Formula  System  Theory  Remark  Result
InGaZnO<sub>4</sub> in the amorphous phase  O atom (of a hydroxyl; neighbours Ga at 1.88 Å (which has 4 O), Zn at 2.09 Å (5 O), Zn at 2.25 Å (5 O); H at 0.974 Å; 0.97 Å from the defect) at interstitial H (charge +1; as a hydroxyl; nearest metals Ga at 2.4 Å, Zn at 2.5 Å, Zn at 2.7 Å, Zn at 2.8 Å and Ga at 3.0 Å), broadened by 1 eV, energy scale aligned to the experimental peak of ZnO  LAK with a full core hole on r2SCAN geometries  such values missed their lab check; a learned potential made the glass  onset of the O K-edge absorption (where the cross-section reaches 0.25 Mb) 534.19 eV; centroid of the O K-edge absorption (over 528 to 548 eV) 539.46 eV; peak energy of the O K-edge absorption (1st of 2 peaks) 536.8 eV; peak energy of the O K-edge absorption (2nd of 2 peaks) 540.4 eV
gaseous TiCl3(Me-amd)  Me-amd: N,N'-dimethylacetamidinato  PBE0-D3(BJ)  -  dipole moment 6.85 D; HOMO energy -7.05 eV; theoretical HOMO-LUMO gap 4.29 eV; zero-point energy 356.2 kJ/mol; standard entropy at 298 K 521 J/(mol K); harmonic wavenumber of the strongest infrared band 1614 cm-1
clean NiSi(010) (Pnma setting, b the shortest axis)  C atom (in CH3; bonded to 3 H, and to Si of the surface) of reacted AlMe2(OiPr) (split into C4H10AlO (on Ni and Si) and CH3 (on Si)), surface concentration Γ = 0.44 nm⁻²  RPBE ΔSCF on r2SCAN+rVV10 geometries  its lab check passed, but had no case like this; the thin slab distorts; the surface is metastable, as it has a lower form; other products may be lower  core-level C 1s binding energy (from the Fermi level, calibrated to one measured line) 283.64 eV
freestanding HfO<sub>2</sub> membrane with (111) faces and 6 cation layers, derived from the polar oIII polymorph (Pca2_1)  polar c axis, bare surfaces  r2SCAN+rVV10  not checked against measurements; the k-mesh can miss a band edge  ionisation energy (polarization's positive face) 4.54 eV; ionisation energy (polarization's negative face) 7.25 eV; electron affinity (polarization's positive face) 2.20 eV; electron affinity (polarization's negative face) 4.91 eV; theoretical band gap (counting any surface states) 2.34 eV
Pca2₁ Hf<sub>0.5</sub>Zr<sub>0.5</sub>O<sub>2</sub> with 6.25% Be on cation sites, compensated by vacancies on 3.12% of O sites  zero external stress, random alloy modelled by one Hf<sub>15</sub>Zr<sub>15</sub>Be<sub>2</sub>O<sub>62</sub> SQS  HSE06  not checked against measurements  Hill bulk modulus 198 GPa; Hill shear modulus 92 GPa
hafnium-doped wurtzite Al<sub>0.75</sub>Sc<sub>0.25</sub>N (6.25% of the cation sites) with 2.08% compensating cation vacancies  zero stress, single Al<sub>32</sub>Sc<sub>12</sub>Hf<sub>3</sub>N<sub>48</sub> SQS, monodomain state  LDA  the same calculation in r2SCAN+rVV10 missed its lab check  piezoelectric constant d33 28.6 pm/V; piezoelectric constant d31 -10.0 pm/V; piezoelectric constant d15 -2.2 pm/V; piezoelectric constant d33,f of a clamped film (along c) 15.16 pm/V
As DB (AsGaIn back-bonded) near Al<sub>2</sub>O<sub>3</sub>/In<sub>0.5</sub>Ga<sub>0.5</sub>As(001) with As termination  1.3 Å into the In0.5Ga0.5As from interface 1, the upper As-terminated (001) face of In0.5Ga0.5As against Al2O3, total charge 0, reaction: As• + H2O → As-OH + H  RPBE  one path at one site in one model; the released atom ends up bonded, not free; an end point may not be fully relaxed; more than one step, with one saddle converged; not checked against measurements  reverse barrier 0.21 eV
Co thermal ALD on Co(0001) with Co(CO)<sub>3</sub>(NO) as the precursor and CH<sub>3</sub>OH as the co-reactant  doses: 10 Pa for 2 s then 100 Pa for 10 s, with 5 s purges  a mean-field microkinetic model on RPBE//rev-vdW-DF2 (worse than guessing on published processes)  this model missed its lab check; the model has no sink for the precursor's carbon, so any that stays limits growth; no growth of Co; that may be false, as this functional puts deposition too far uphill  net Co growth per cycle (100 °C) 0.00 atoms/nm²; net Co growth per cycle (200 °C) 0.12 atoms/nm²